First-principles data

DFT (r2SCAN) predicts that the (110) surface of USb in Pm-3m (7.8 Å film) has a density of states within about 0.2 eV of the Fermi level of 0.780 states/eV per atom, a spin polarisation near the Fermi level of 67.94 % and a largest spin moment on one atom of 2.911 μB.